Simulation summary

PBEsol run on SrTeF₆ (No. 12) finished: static dielectric constant = 6.2
r2SCAN run on TaCuAg₂Te₄ (No. 111), at 1.5 GPa finished: static dielectric constant = 8.0
r2SCAN+D3(BJ) run on KHCl₂ (No. 166) finished: static dielectric constant = 8.2
PBEsol run on Cu₂B₂STeSe₂ (No. 5) (remark: doubtful) finished: static dielectric constant = 11.3